First-principles data

Q: What does DFT (r2SCAN) give for an Al substitutional on C in C1 Mo1 Si1 (I4mm, No. 107) (1 out of 9)?
A: The N(E) within ~0.4 eV of E$_{F}$ is 0.503 states/eV per atom.

Q: What does PW91 give for MgCd (P3m1)?
A: The N(E) within ~0.4 eV of E$_{F}$ is 0.383 states/eV per atom.

Task: estimate the AM05 result for Ba2Pd4BiAs3 (I4mm).
Answer: N(E) within ~0.4 eV of E$_{F}$ 0.582 states/eV per atom

Task: estimate the DFT-PBEsol result for a Hf substitutional on Ti in Nb1 Si4 Ti1 (C2, No. 5) (1 out of 5).
Answer: N(E) within ~0.4 eV of E$_{F}$ 0.401 states/eV per atom